Simulation summary

| Formula | Space group | Case | Method | Remark | Result |
|---|---|---|---|---|---|
| anatase TiO2 | I41/amd | interstitial Cl, in the lowest form on its migration path | hybrid DFT (HSE06) | a rival form or path lies close; not checked against measurements | lowest of the three principal elastic dipole components, charge +1, Fermi level pinned to the VBM (positive = lattice dilation) 12.2 eV; middle principal elastic dipole moment at charge +1, Fermi level at VBM (sign convention: positive expands the crystal) 14.2 eV; most positive principal value of the elastic dipole tensor for charge state +1, Fermi level pinned at the VBM (positive for an expansive defect) 26.5 eV |
| c-Si | - | Taᵢ defect, charge +1, spin 1, about C3v symmetry, nucleus: Si with 4 Si at 2.34 to 2.35 Å, 4.54 Å from the atom with the most spin, mean of 6 alike | r2SCAN on HSE06 geometries | the ground state is unsure; sensitive to the k-mesh; the isotropic part lacks core polarization | isotropic HFCC of ²⁹Si -5.84 MHz; ²⁹Si anisotropic HFCC A_aniso (A∥ = A_iso + 2A_aniso) -0.12 MHz |
| low-density a-InGaZnO₄ model with ρ = 5.24 g·cm⁻³ | - | Zn atom (bonded to 4 O at 1.95 to 2.18 Å), defect-free, quenched sample 4 | HSE06 on r2SCAN geometries | such values missed their lab check; a learned potential made the glass | ⁶⁷Zn quadrupolar coupling constant C_Q 25.2 MHz |
| SiH3 adsorbed on Si-terminated C54-TiSi2(111) precovered with 8.8 Si per nm² | - | 1.36 nm² cell | r2SCAN+rVV10//rev-vdW-DF2 | the same calculation in rev-vdW-DF2 missed its lab check on clean surfaces | formation energy with SiH₄(g) and H₂(g) as reference states -0.63 eV; adsorption energy penalty vs. the clean surface (positive = weaker binding) -0.21 eV |
| surface reaction cyclo[CH₂CH₂CH₂CH₂CH₂](ads) → cyclo[CH₂CH₂CH₂CH₂CH](ads) + H(ads) on Ni(111) | - | - | r2SCAN+rVV10//rev-vdW-DF2 | not checked against measurements | reaction energy for separately adsorbed reactants and products 0.07 eV |
| a-Si₃N₄ surface bearing 4.3 NH₂ groups and 4.3 NH groups per nm² | - | (cyclopentadienyl)tris(dimethylamido)hafnium adsorbed on a full inhibitor layer of methanesulfonic acid (bound by MeSO3H + NH2* → CH3SO3* + NH3; 3.4 per nm²), 1.16 nm² cell, gas at 10 Pa | transition-state theory on HSE06-D3(BJ)//r2SCAN+rVV10 | not checked against measurements; one patch of a glass that a learned potential made; the slab has a lower form; with estimated vibrations | base-10 logarithm of the equilibrium fractional coverage of the intact adsorbate at 250 °C, without reactions -7.7 |
| the gas-phase oxidative addition Ru(cymene) + H2O → RuH(cymene)(OH) | - | cymene: p-cymene | ωB97M-V//ωB97X-D3(BJ) (ωB97X-V for some structures) | this method missed its lab check on activation energies | activation enthalpy at 298 K relative to the separated reactants on the triplet surface 37.3 kJ mol⁻¹ |
| pseudomorphic Ni film on Rh(111) | - | - | DFT-PBEsol | the same calculation in r2SCAN+rVV10 missed its lab check on wetting | per-atom energy of deposited monolayer 1 relative to the unstrained bulk metal (negative if the film wets the substrate) 0.15 eV; energy per atom to add ML 2, referenced to strain-free bulk metal 0.14 eV; energy per atom to add ML 3, referenced to strain-free bulk metal 0.20 eV; γ(1 ML/substrate) − γ(bare substrate), with μ_metal = E_bulk 0.40 J/m^2; energy released per atom on forming the first monolayer from free gas-phase atoms (positive if exothermic) 5.31 eV; first-monolayer subsurface energy relative to the surface overlayer, per atom (negative if burial is favoured) -0.02 eV |
| N dopant at the O site of amorphous In-Zn-O with cation ratio In:Zn = 1:5 | - | at an O site originally bonded to Zn at 2.02 Å, Zn at 2.04 Å, Zn at 2.05 Å, In at 2.30 Å | HSE06 (relaxed in HSE06) | a learned potential made the glass; not checked against measurements, and a related check on crystals missed; the RPA puts such levels lower in energy; one site in one model | (+/−) CTL below the CBM 0.55 eV |
| reaction of adsorbed Al(CH₃)₃Cl with adsorbed RuCl(CO)₃ to form adsorbed Ru(CH₃)Cl(CO)₃ and Al(CH₃)₂Cl on Ru(0001) | - | - | optB88-vdW//rev-vdW-DF2 | this method puts whole depositions too far uphill; a bond is so stretched that an adsorbate may be little more than its pieces | reaction energy for separately adsorbed reactants and products 0.83 eV |
| gaseous SnCl2(OEt)⁺ | - | singlet, cation of: dichloro(ethoxo)tin | ωB97X-D3(BJ) | the ion is at best metastable | smallest tin–chlorine internuclear separation (central atom to ligand) 2.217 Å; largest Sn–Cl separation between centre and ligand 2.228 Å; distance between Sn and O 1.879 Å; Cl-Sn-Cl bond angle 119 deg; θ_min(Cl–Sn–O) 117 deg; widest Cl–Sn–O angle 124 deg |
| the gas-phase reaction Ta(NtBu)H(NEtMe)2 → Ta(NtBu)(NEtMe) + HNEtMe | - | - | CCSD(T)//PBE0-D3(BJ) | not checked against measurements | enthalpy change of the reaction at 298 K 321.8 kJ mol⁻¹ |
| Nb on Hf's site in a stack of monoclinic HfO2(010) between Mo(110) electrodes with 5.6 more O per nm² | - | 3.2 Å from the electrode's outer plane at interface 1, in the monoclinic HfO2, at a site bonded to 7 O, 9.4×10¹³ per cm² | hybrid DFT (HSE06) | one site in one model | number of electrons transferred from the defect to the electrode (Bader) 0.33; net Bader charge of the Nb atom 2.88 e |
| gas-phase DI channel e⁻ + PtI₃ → 2e⁻ + PtI₂⁺ + I | - | - | ωB97M-V//ωB97X-D3(BJ) | not checked against measurements; includes a large, rough spin-orbit shift | thermochemical onset at 0 K 10.44 eV |
| gas-phase reaction AsCl2(NCO) → AsCl2 + NCO | - | - | ωB97M-V//PBE0-D3(BJ) | not checked against measurements | bond dissociation enthalpy at 298 K 311.5 kJ mol⁻¹; ΔG_rxn at 298 K and 1 bar 264 kJ mol⁻¹; ΔG_rxn at 500 K and 1 bar 230 kJ mol⁻¹; ΔG_rxn at 700 K and 1 bar 196 kJ mol⁻¹ |
| an isolated pair of neutral Ga and Hf atoms | - | lowest electronic state found | scalar-relativistic r2SCAN | - | ΔE from the lowest to the next-lowest electronic configuration found at R = 1.2 Å 0.27 eV; ΔE from the lowest to the next-lowest electronic configuration found at R = 1.3 Å 0.14 eV; ΔE from the lowest to the next-lowest electronic configuration found at R = 1.4 Å 0.50 eV; ΔE from the lowest to the next-lowest electronic configuration found at R = 1.5 Å 0.72 eV; ΔE from the lowest to the next-lowest electronic configuration found at R = 1.6 Å 0.74 eV; ΔE from the lowest to the next-lowest electronic configuration found at R = 1.8 Å 0.28 eV |
| a Ge dangling bond (backed by three O) near the interface of GeO2 on Ge(001) | - | 3.7 Å into the amorphous GeO2 from interface 2, total charge 0, reaction: Ge-H + H′2 → Ge-H′ + HH′ | r2SCAN+rVV10 + transition-state theory with a kT/h prefactor | one path at one site in one model; the products have a lower arrangement; not checked against measurements | common logarithm of the zero-point-corrected back-reaction rate in s⁻¹ at 125 °C -22.7; common logarithm of the zero-point-corrected back-reaction rate in s⁻¹ at 400 °C -7.9 |
| hydroxylated m-ZrO₂(-111) slab carrying 4.5 bridging OH per nm² | - | tricarbonyl(trimethylenemethane)ruthenium adsorbed on a full inhibitor layer of bis(dimethylamino)dimethylsilane (bound by SiMe2(NMe2)2 + H* → SiC4H12N* + C2H7N; 2.3 per nm²), 1.33 nm² cell | r2SCAN+rVV10 | not checked against measurements; the reference layer relaxed to a lower form | adsorption energy of the intact molecule, negative when bound -0.39 eV |
| (-111) face of bare monoclinic HfO₂ | - | ordered monolayer of the phosphonic acid C18H39O3P (R-PO(OH)2 → RPO3H* + H*, R = octadecyl, H* on a surface anion), 2.29 molecules per nm², 1 per cell | rev-vdW-DF2 | this kind of calculation missed its lab check; such changes were mostly too negative; protons moved, so the layer isn't quite the equation's product | change in work function after coating, taken as the vacuum-level step with band bending neglected -1.28 eV |
| Ta4N3 | I4/mmm | Ru migration by the vacancy mechanism, an ordered alloy, on Ta's site, paired with a vacancy of Ta | DFT (r2SCAN) | this method missed its lab check | Ea for diffusion at constant cv 3.58 eV |
| a-SiO₂ with a surface Si-CH₃ concentration of 4.1 × 10¹⁴ cm⁻² | - | etch step (*O)3Si(CH3) + HCl(g) → (*O)3SiCl + CH4(g) (HCl replacing CH3), at the Si that starts bonded to O at 1.62, O at 1.64, O at 1.67 and C at 1.85 Å, whose 1.85 Å bond breaks, 1.45 nm² cell | transition-state theory on HSE06-D3(BJ)//r2SCAN+rVV10 with a CCSD(T) cluster correction | r2SCAN+rVV10 missed its lab check on barriers; may include the release of crowding strain; one patch of a glass that a learned potential made; one site of one small amorphous model | log10 of the elementary-step rate per free surface site in s⁻¹ from the gas at p = 1 Torr and T = 25 °C -30.4; log10 of the elementary-step rate per free surface site in s⁻¹ from the gas at p = 1 Torr and T = 250 °C -16.2; log10 of the elementary-step rate per free surface site in s⁻¹ from the gas at p = 1 Torr and T = 600 °C -8.6; decadic logarithm of the barrier-crossing rate constant in s⁻¹ from the adsorbed state at 25 °C -25.4; decadic logarithm of the barrier-crossing rate constant in s⁻¹ from the adsorbed state at 250 °C -9.5; decadic logarithm of the barrier-crossing rate constant in s⁻¹ from the adsorbed state at 600 °C -1.1 |
| SiH₂Cl₂(ads) → SiH₂Cl(ads) + Cl(ads) on Si-terminated Mo₃Si(110) | - | - | r2SCAN+rVV10//rev-vdW-DF2 | not checked against measurements | reaction energy for separately adsorbed reactants and products 0.23 eV |
| the gas-phase dissociative ionization e⁻ + AlMe(SH) → AlMe⁺ + SH + 2 e⁻ | - | - | B2GP-PLYP-D3(BJ)//ωB97X-D3(BJ) | not checked against measurements | thermochemical onset at 0 K 10.25 eV |
| gaseous TaF3Cl2 | - | name: dichlorotrifluorotantalum | B2GP-PLYP-D3(BJ)//ωB97X-D3(BJ) | not checked against measurements | VIE 12.66 eV; AIE 10.96 eV; EA_v 1.10 eV; adiabatic electron affinity Eea 1.86 eV; anion VDE 2.47 eV |
| amorphous ternary oxide containing indium and gallium in a mole ratio of 3 to 1 | - | In atom (bonded to 6 O at 2.08 to 2.53 Å), defect-free, quenched sample 1 | HSE06 on r2SCAN geometries | such values missed their lab check, which had only other elements; a learned potential made the glass | ¹¹⁵In quadrupolar coupling constant C_Q 284 MHz |
| reaction Co(EtCp)2* → Co(cyclo[C(CHCH3)CHCHCHCH])(EtCp)* + H* on Si-terminated CoSi2(111) | - | - | rev-vdW-DF2 | this method missed its lab check; the barrier may be too low, as DFT didn't follow the whole path | activation energy from the adsorbed reactant 1.30 eV; TS energy vs. gas-phase reactant -0.55 eV |
| solid Nb(NMe2)4Cl | - | molecular crystal, space group P21/c, 4 formula units per primitive cell, hypothetical packing copied from the Ta analogue | rev-vdW-DF2 | - | average Nb-Cl bond distance 2.532 Å; average Nb-N bond distance 1.999 Å; shortest intermolecular d(Cl···H) 2.65 Å; closest intermolecular H···H contact 2.16 Å; shortest intermolecular d(C···H) 2.89 Å |
| Al3 Sc1 | Pm-3m, no. 221 | isolated 0.47 nm thick (111) slab, 2 atomic layers, 300 K, current along [1-21] | RPBE on rescaled r2SCAN geometries | not checked against measurements | ballistic-limit G/W (chemical potential shift Δμ = -0.2 eV) 5.76 G₀/nm; ballistic-limit G/W (chemical potential shift Δμ = -0.1 eV) 5.71 G₀/nm; ballistic-limit G/W (chemical potential shift Δμ = +0.1 eV) 4.88 G₀/nm; ballistic-limit G/W (chemical potential shift Δμ = +0.2 eV) 4.62 G₀/nm |
| neutral Mn atom interacting with a neutral Ta atom in vacuum | - | lowest electronic state found, classical scattering by the repulsive part of the potential, by centre-of-mass energy | scalar-relativistic r2SCAN | not checked against measurements | momentum-transfer cross section at 100 eV 3.77 Å²; momentum-transfer cross section at 300 eV 2.54 Å²; momentum-transfer cross section at 1000 eV 1.50 Å²; momentum-transfer cross section at 3000 eV 0.831 Å² |
| SrTiO₃/SrZrO₃ superlattice (perovskite structure, (111) orientation) | - | 1 and 1 cation planes in turn, stress-free, space group P21/c, pseudocubic axes a ≤ b ≤ c, single domain at 0 K and fixed strain | DFT (LDA) | the same calculation in r2SCAN+rVV10 missed its lab check; omits the quantum motion that keeps real SrTiO3 non-polar | lowest principal value of the static dielectric constant κ 55.7; middle eigenvalue of ε_static 60.9; largest principal zero-frequency dielectric constant 70.1 |
| gaseous niobium pentachloride (NbCl5) | - | Cl atom (bonded to Nb; Cl-Nb 2.27 Å; one of 3 alike), isolated molecule | r2SCAN ΔSCF on r2SCAN+rVV10 geometries | its lab check passed, but lacked some of these elements | vacuum-referenced Cl 2p3/2 core-level binding energy calibrated against one experimental peak 206.10 eV; Cl 2p3/2 binding energy minus that of Cl bonded to H in gaseous HCl -1.29 eV; initial-state contribution to the Cl 2p3/2 core-level shift relative to Cl bonded to H in gas-phase HCl 0.60 eV; Cl 2p3/2 BE shift due to final-state effects, referenced to Cl bound to H in HCl vapor -1.89 eV |
| gas-phase abstraction SiH(N(CH3)2)3 + H → Si(N(CH3)2)3 + H2 | - | - | transition-state theory with Eckart tunneling on ωB97M-V//ωB97X-D3(BJ) | part of the path wasn't followed, so the barrier may be higher | common logarithm of the high-pressure limiting rate coefficient in cm³ molecule⁻¹ s⁻¹ at 100 °C -11.7; common logarithm of the high-pressure limiting rate coefficient in cm³ molecule⁻¹ s⁻¹ at 200 °C -11.3; common logarithm of the high-pressure limiting rate coefficient in cm³ molecule⁻¹ s⁻¹ at 300 °C -11.0; common logarithm of the high-pressure limiting rate coefficient in cm³ molecule⁻¹ s⁻¹ at 400 °C -10.8 |